Formula	Space group	Case	Functional	Near-Fermi-level density of states (DOS, window half-width ≈ 0.2 eV) [states/eV per atom]
Y3Cu4Zn2	C2/m	(110)-oriented surface, d_slab = 3.9 Å	hybrid DFT (HSE06)	0.602
AuAsTe	C2/m	-	DFT (r2SCAN)	0.281